Simulation summary

We ran r²SCAN on PdTlRbF3Br in Pm and found that its shortest bond length from Rb to its first coordination sphere is 2.811 Å and its maximum first-shell Rb–neighbour separation r_max is 2.929 Å.

When TcRbF6 in Fm-3m is calculated with r²SCAN (remark: doubtful), the shortest bond length from Rb to its first coordination sphere is 2.803 Å and the maximum first-shell Rb–neighbour separation r_max is 2.803 Å.

We ran r²SCAN on Cd2SrRb2S4 in C2/m and found that its shortest bond length from Rb to its first coordination sphere is 3.469 Å and its maximum first-shell Rb–neighbour separation r_max is 4.267 Å.